Computed values

OH-terminated α-cristobalite SiO2(101) with 4.9 single Si-OH groups per nm², band of the wag of SiH2 bonded to I and O (mixed with the bend of OH bonded to Si; one mode per cell) at the reacting site before the step O-SiH2I* + H2O → O-SiH2(OH)* + HI (earlier: SiH2I2 binds at O-H and loses I as HI), A_cell = 1.6 nm²; r2SCAN+rVV10 (remark: such values missed their lab check in r2SCAN+rVV10); harmonic wavenumber: 867 cm-1
diamond cubic Si, (Se_Si + H_i) complex, charge 0, C3v symmetry, local vibrational mode: the 2nd highest of 2, a bend or wag of H across its bond to Si, 2-fold degenerate; DFT-r2SCAN (remark: a nearby empty level may soften the modes too much); harmonic wavenumber: 801 cm-1; harmonic wavenumber (64-site cell, one k-point): 826 cm-1; harmonic wavenumber (D in place of the defect's H): 573 cm-1